DFT results

With r2SCAN+U, we obtain for Rb2U3WO12 in C2/m a largest spin moment within a sphere of 0.90 μB and a best other order less best altermagnet of -0.3 meV per magnetic atom.
Calculations on Zn3BeTe4 in I-42m with HSE06 yield a theoretical band gap of 2.79 eV.
Calculations on Zr6RuPt in I4/mmm with r²SCAN yield a nearest neighbours (Zr–Pt) of 2.86 Å, a nearest neighbours (Zr–Ru) of 2.86 Å and a nearest neighbours (Zr–Zr) of 3.12 Å.
With r²SCAN, we obtain for La2Zn2Ga in C2/m an electrons per atom (filled shells, La 5d) of 2.5, a band centre from the Fermi level (filled shells, La 5d) of -1.70 eV, an electrons per atom (filled shells, La 4f) of 0.2, a band centre from the Fermi level (filled shells, La 4f) of -1.06 eV, an electrons per atom (filled shells, Zn 3d) of 9.9 and a band centre from the Fermi level (filled shells, Zn 3d) of -7.23 eV.